Calculated properties

[HSE06-D3(BJ)//r2SCAN+rVV10 with a ωB97M-V cluster correction] OH-terminated α-cristobalite SiO2(101) with 4.9 OH nm⁻² as single silanols, reaction Ge-O-H* + GaMe3 → Ge-O-GaMe2* + CH4 (next cycle's ligand exchange; following O-H* + GeCl4 → O-GeCl3* + HCl and then O-GeCl3* + H2O → O-GeCl2(OH)* + HCl and then O-GeCl2(OH)* + H2O → O-GeCl(OH)2* + HCl and then O-GeCl(OH)2* + H2O → O-Ge(OH)3* + HCl; the grafted Ge is bonded to one O of the surface), simulation cell of area 1.63 nm² (remark: r2SCAN+rVV10 missed its lab check on barriers): transition-state energy above the adsorbed reactants = 0.92 eV, relative energy of the TS (separated reactants = 0) = 0.05 eV, reverse barrier from the adsorbed products = 1.65 eV, overall Ea (max. rise from any state to a later state, incl. desorption) = 0.92 eV
[rev-vdW-DF2//r2SCAN+rVV10] Ge(111), with one H on each top Ge atom, etch step (*Ge)GeH2Cl + H2O(g) → *GeH + GeH2Cl(OH)(g) (H2O breaking the last Ge-Ge back bond), 1.25 nm² cell (remark: r2SCAN+rVV10 missed its lab check on barriers): intrinsic activation barrier (referenced to the adsorbed reactants) = 1.51 eV, relative TS energy (separated reactants = 0) = 1.29 eV, reverse barrier from the adsorbed products = 1.02 eV